| formula | symmetry | case | functional | E_vac − E_VBM [eV] | measured |
|---|---|---|---|---|---|
| Al5As3SeS2 (010) | Pmc21 | - | r²SCAN+rVV10 | 6.2 | - |
| InAlSb2 (110) | I-42d | - | DFT-r2SCAN | 4.9 | - |
| Hf2N2Po (100) | C2/c | - | DFT-r2SCAN | 5.3 | - |
| GaTeBr (010) | Pnnm | - | r²SCAN+rVV10 | 6.6 | - |
| RbAlGeO4 (10-10) | P31c | - | DFT-r2SCAN | 4.5 | - |
| TlMo(PO4)3 (01-12) | R-3 | - | DFT-r2SCAN | 7.9 | - |
| InAlO3 | P63mc | (10-10) surface | DFT-r2SCAN | 4.8 | - |
| InCl (010) | Cmcm | - | DFT-r2SCAN | 4.5 | - |
| wurtzite ZnS | P63mc | (10-10) surface | r²SCAN+rVV10 | 6.2 | ZnS (phase not stated): ionisation energy 7.5 eV |
| MgCdS2 | R-3m | (10-14) surface | r²SCAN+rVV10 | 5.6 | - |
| CuMgGaSe3 (010) | Cc | - | r²SCAN+rVV10 | 5.3 | - |
| La3NbO7 (101) | Cmcm | - | DFT-r2SCAN | 5.9 | - |